First-principles data

Calculations on randomly placed interstitial N atoms in CoSi in P213 (6.2 per 100 lattice sites, begun with parallel moments) with PBEsol yield an average local moment magnitude of 0.00 μB and a maximum magnitude of the on-site magnetic moment of 0.00 μB.